Computed values

Calculations on 2H delafossite silver indium oxide with r2SCAN yield a low-frequency dielectric constant of 8.5.

Calculations on LiVO(AsO4) (Pnma) with r²SCAN+U and HSE06 yield a low-frequency dielectric constant of 9.9.

With r²SCAN and r²SCAN+rVV10, we obtain for Pb9TiO11 (P4) a low-frequency dielectric constant of 21.9.

Calculations on BaAg2GeSe2S2 (C2) with r²SCAN and r²SCAN+rVV10 yield a low-frequency dielectric constant of 12.4.

Calculations on KPb (I41/acd) with r2SCAN yield a low-frequency dielectric constant of 16.7.

Calculations on stranskiite (CuZn2(AsO4)2) with r²SCAN and HSE06 yield a low-frequency dielectric constant of 8.1.

With r2SCAN, we obtain for Sr2AlO3F (P4/nmm) a low-frequency dielectric constant of 11.6.

Calculations on thio-LISICON Li4GeS4 with r2SCAN yield a low-frequency dielectric constant of 11.5.

Calculations on cadmium metavanadate (C2/m) with r2SCAN yield a low-frequency dielectric constant of 11.8.

With r2SCAN, we obtain for K2BeO2 (P21/c) a low-frequency dielectric constant of 7.8.

Calculations on CoTeO4 (P21/c) with r²SCAN+U and HSE06 yield a low-frequency dielectric constant of 11.8.

Calculations on SbO(AsO4) (P212121) with r2SCAN yield a low-frequency dielectric constant of 7.4.